First-principles data

FePd$_{2}$Ag intermetallic (space group P4/mmm) was studied in WC (remark: doubtful: it includes the strain energy of another functional's geometry), where its formation energy from the elements equals -0.05 eV atom⁻¹.

V3Mo3Sn2 (space group R-3) (2 + 2 superlattice) was studied in HSE06 hybrid DFT, where its near-Fermi-level density of states (DOS, window half-width ≈ 0.4 eV) equals 0.399 states/eV per atom.

Ga2Al2P3Sb (space group P3m1) was studied in vdW-DF3-opt1, where its calculated band gap equals 0.00 eV.

Within optPBE-vdW, Os4Al (space group I4/m) is found to have a near-Fermi-level density of states (DOS, window half-width ≈ 0.4 eV) of 1.001 states/eV per atom.

MnFe$_{3}$Co$_{3}$Pt intermetallic (space group Pm) (2 + 2 superlattice) was studied in DFT (PBEsol), where its average nearest-neighbor distance around Fe (CN = 8) equals 2.472 Å and its average nearest-neighbor distance around Co (CN = 8) equals 2.468 Å.

Cr$_{2}$Co intermetallic (space group Fd$\bar{3}$m) was studied in TM, where its near-Fermi-level density of states (DOS, window half-width ≈ 0.4 eV) equals 1.086 states/eV per atom.

Within r2SCAN meta-GGA, PtAlIn intermetallic (space group P4/nmm) (1 + 1 superlattice) is found to have a B$_{0}$ of 123 GPa.

Within vdW-DF-cx, Ir4GaSn2Pb (space group P-6m2) (1 + 1 superlattice) (remark: doubtful: it includes the strain energy of another functional's geometry) is found to have a formation energy from the elements of 0.08 eV atom⁻¹.

AgAsS (space group Pnma) was studied in PET-OMAD-S (machine-learned potential), where its volume equals 22.8 Å³/atom.

Within r2SCAN meta-GGA, rubidium aluminum sulfide (RbAlS$_{2}$) (space group Ama2) is found to have a formation energy from the elements of -1.51 eV atom⁻¹.

Within DFT (PBEsol), BaSnN2 (space group I-42d) is found to have a volume of 18.1 Å³/atom.

Within WC, TiRhNi$_{4}$ intermetallic (space group F$\bar{4}$3m) is found to have a near-Fermi-level density of states (DOS, window half-width ≈ 0.4 eV) of 1.440 states/eV per atom.

SrZn$_{2}$Bi$_{2}$ intermetallic (space group I4/mmm) was studied in SG4, where its calculated band gap equals 0.00 eV.

CsGdSeS (space group P2/m) (1 + 1 superlattice) was studied in DFT (PBEsol), where its harmonic mean of the directional hole effective masses equals 0.428 m0, its G$_{Hill}$ equals 23.68 GPa, its VRH Young's modulus equals 59.31 GPa, its highest spin magnetic moment among all atomic sites equals 6.930 Bohr magnetons, its ν$_{H}$ equals 0.253 and its polycrystalline longitudinal elastic wave velocity v$_{l}$ equals 3.607 km/s.

LaTaFeSn$_{2}$ intermetallic (space group Cmmm) (2 + 2 superlattice) was studied in r2SCAN meta-GGA, where its volumetric mass density equals 8.697 g cm⁻³, its nearest-neighbor distance averaged over all atoms equals 2.835 Å, its lattice parameter a equals 6.037 Å, its unit-cell parameter b equals 12.83 Å, its length of lattice vector c equals 12.10 Å and its average nearest-neighbor distance around Ta (CN = 8) equals 2.888 Å.

Within DFT (PBEsol), chromium molybdenum boride (CrMoB$_{3}$) (space group C2/m) (2 + 2 superlattice) is found to have a calculated band gap of 0.00 eV.

Within HSE06 hybrid DFT, RbKBr$_{2}$F$_{2}$ (space group Cmmm) (1 + 1 superlattice) is found to have a calculated band gap of 3.52 eV.

Within OFR2, V$_{5}$Pd intermetallic (space group P4/mmm) is found to have a reflectance (589 nm) of 59.47 %, a n(589 nm) of 3.165, an extinction coefficient at 589 nm of 3.726, a n(193 nm) of 0.966 and an extinction coefficient at 193 nm of 2.354.

Within r2SCAN meta-GGA, cobalt aluminum gallium germanide (Co$_{4}$Al$_{4}$GaGe) (space group P$\bar{3}$m1) (1 + 1 superlattice) is found to have a formation energy from the elements of -0.33 eV atom⁻¹.

SnGeSi$_{2}$C$_{2}$ (space group I$\bar{4}$m2) (1 + 1 superlattice) was studied in DFT (PBEsol), where its volume equals 15.8 Å³/atom.

Within PET-OMat-S (machine-learned potential), chromium cobalt silicide (CrCoSi) (space group P6$_{3}$/mmc) is found to have a G$_{Hill}$ of 70.75 GPa, a VRH Young's modulus of 189.0 GPa, an elastic modulus C$_{11}$ of 342.8 GPa, an elastic modulus C$_{12}$ of 181.0 GPa, an elastic modulus C$_{13}$ of 98.98 GPa and an elastic modulus C$_{33}$ of 301.1 GPa.

Within LAK, PdPtNi2Ge2 (space group P4mm) (1 + 1 superlattice) is found to have a near-Fermi-level density of states (DOS, window half-width ≈ 0.4 eV) of 0.224 states/eV per atom.

iridium cobalt germanide (IrCoGe) (space group P4/nmm) was studied in DFT (PBEsol), where its magnetization M equals 0.36 μB per atom.

Within vdW-DF2, FeCo$_{4}$ZnGa$_{2}$ intermetallic (space group P4/mmm) is found to have a magnetization M of 0.58 μB per atom.

Within DFT (PBEsol), YGaCO (space group P63mc) is found to have a formation energy from the elements of -1.41 eV atom⁻¹.

VTaTiZrN$_{2}$ (space group Pmm2) (1 + 1 superlattice) was studied in r2SCAN meta-GGA, where its volumetric mass density equals 8.594 g cm⁻³, its nearest-neighbor distance averaged over all atoms equals 2.068 Å, its lattice parameter a equals 4.535 Å, its unit-cell parameter b equals 4.536 Å, its length of lattice vector c equals 7.495 Å and its average nearest-neighbor distance around Ti (CN = 5) equals 2.232 Å.

Sc$_{6}$Ru$_{4}$FeCo intermetallic (space group Pmmm) (1 + 1 superlattice) was studied in r2SCAN meta-GGA (remark: doubtful), where its formation energy from the elements equals -0.45 eV atom⁻¹.

zirconium gallium carbide (Zr$_{2}$GaC) (space group R3m) was studied in HSE06 hybrid DFT (remark: doubtful: it includes the strain energy of another functional's geometry), where its formation energy from the elements equals -0.85 eV atom⁻¹.

CrFePt2 (space group Pmm2) was studied in DFT-LDA (remark: not the ground state), where its magnetization M equals 1.65 μB per atom.

1T-VSeS (1 + 1 superlattice) was studied in rev-vdW-DF2, where its near-Fermi-level density of states (DOS, window half-width ≈ 0.4 eV) equals 0.674 states/eV per atom.

Mg2HgAs2 (space group P3m1) was studied in PET-OMat-S (machine-learned potential), where its B$_{0}$ equals 53 GPa.

Within MS0, bismuth niobium oxide (BiNbO$_{4}$) (space group Cmc2$_{1}$) is found to have a calculated band gap of 2.64 eV. When BiNbO4 (phase not stated) is measured, the band gap is 2.6 eV.